DFT results

| crystal | symmetry | case | method | remark | result | observed |
|---|---|---|---|---|---|---|
| Ca2Zn2AsS2Cl | Imm2 | - | r²SCAN+D3(BJ)-ATM | - | harmonic mean of the directional hole effective masses 0.791 m_e | - |
| hexagonal CsLuO2 | P6_3/mmc | constrained to the RbLuO2 lattice | DFT (r2SCAN) | - | lowest zone-center optical phonon frequency (negative if imaginary) 54.12 cm^-1 | - |
| monoclinic CdZnSeTe | Cc | - | DFT (LDA) | - | volume per atom 27.2 Å³/atom | - |
| akimotoite (magnesium metasilicate) | R-3 | - | hybrid DFT (HSE06) | - | theoretical minimum direct band gap 8.301 eV | MgSiO3 (enstatite, Pbca): band gap = 8.8 eV (300 K, normal-incidence specular reflectance) |
| rhombohedral CdZn3SeTe3 | R3m | at 2 GPa | SCAN+rVV10 | - | theoretical energy band gap 1.37 eV | - |
| tetragonal InAuSb2 | P-4m2 | - | TPSS | doubtful: it includes the strain energy of another functional's geometry | E_form 0.11 eV/atom | - |
| cubic Na2PdH6 | Fm-3m | +1% [001] uniaxial strain | r²SCAN+D3(BJ) | - | static εr 6.7 | - |
| Na2TaSBr5 | I4mm | - | r²SCAN+rVV10 | doubtful | harmonic mean of the directional hole effective masses 1.220 m_e | - |